Calculated properties

Compound & Space group & Case & Theory & Remark & Result \\
\hline
Zr$_{6}$CoSe$_{2}$ & P31m & neutral V$_{\mathrm{Zr}}$ center (11-fold site), 27 atoms/cell & GAM & - & density of states within about 0.4 eV of the Fermi level 0.817 states/eV per atom \\
moncheite (PtTe$_{2}$) & - & Cd$_{\mathrm{Pt}}$ center, 1 out of 9 & r2SCAN meta-GGA & - & density of states within about 0.4 eV of the Fermi level 0.387 states/eV per atom \\
In$_{6}$N$_{2}$P$_{3}$Sb & Pm & Se$_{\mathrm{P}}$ center (site 3 of 3), 1 out of 6 & r2SCAN meta-GGA & - & density of states within about 0.4 eV of the Fermi level 0.131 states/eV per atom \\
Y4Zn3Al & R-3m & Mg substituting for Zn (site 2 of 2), 16.7% Mg & r2SCAN+SOC & - & density of states within about 0.4 eV of the Fermi level 0.687 states/eV per atom \\
Y3GeC & Cmcm & - & r2SCAN meta-GGA & - & density of states within about 0.4 eV of the Fermi level 0.664 states/eV per atom \\
Zr4SnPN2 & P-6m2 & - & HSE06 hybrid DFT & - & density of states within about 0.4 eV of the Fermi level 0.318 states/eV per atom \\
BaCaZn & P2$_{1}$/m & - & r2SCAN meta-GGA & - & density of states within about 0.4 eV of the Fermi level 0.927 states/eV per atom \\
Ti$_{6}$Ir$_{7}$Al$_{16}$ & Fm-3m & - & HSE06 hybrid DFT & doubtful & density of states within about 0.4 eV of the Fermi level 0.389 states/eV per atom \\
SrRhGa$_{3}$ & I4mm & neutral V$_{\mathrm{Rh}}$ center, 25 atoms/cell & rev-vdW-DF2 & - & density of states within about 0.4 eV of the Fermi level 0.528 states/eV per atom \\
Ga13N2 & R-3m & - & DFT (PBEsol) & - & density of states within about 0.4 eV of the Fermi level 0.209 states/eV per atom; shear modulus (Hill average) 31.30 GPa; Young's modulus (Hill average) 81.93 GPa; elastic constant C11 114.1 GPa; elastic constant C12 47.03 GPa; elastic constant C13 44.50 GPa \\
2H-TaS$_{2}$ & - & Mo$_{\mathrm{Ta}}$ center, 1 out of 8 & r2SCAN+D3(BJ) & doubtful: the cells may differ in a second way, such as a distortion that only some of them made, so their differences needn't come from the stated change & density of states within about 0.4 eV of the Fermi level 0.556 states/eV per atom \\
Ag$_{3}$Al$_{5}$ & P3m1 & Zn$_{\mathrm{Al}}$ center (site 6 of 10), 3.33% Zn substitution & DFT (PBEsol) & doubtful: differences from other cells or methods may come from unequal k-meshes, smearings or other settings & density of states within about 0.4 eV of the Fermi level 0.357 states/eV per atom \\
CaPd$_{6}$Bi & P4/mmm & Sr$_{\mathrm{Ca}}$ center, 1 out of 4 & DFT (PBEsol) & - & density of states within about 0.4 eV of the Fermi level 0.539 states/eV per atom \\
Zr$_{2}$Pd$_{2}$Cu$_{2}$GaAl & P-4m2 & neutral Pd$_{\mathrm{Ga}}$ center, 32 atoms/cell & HSE06 hybrid DFT & - & density of states within about 0.4 eV of the Fermi level 0.393 states/eV per atom \\
Ca$_{6}$Au$_{5}$Cu & C2/m & neutral Cu$_{\mathrm{Au}}$ center (site 3 of 3), 36 atoms/cell & DFT (PBEsol) & - & density of states within about 0.4 eV of the Fermi level 0.636 states/eV per atom \\
CoPdGe$_{2}$Si$_{2}$ & R3m & In$_{\mathrm{Si}}$ center (4-fold site), 1 out of 8 & r2SCAN+SOC & - & density of states within about 0.4 eV of the Fermi level 0.299 states/eV per atom \\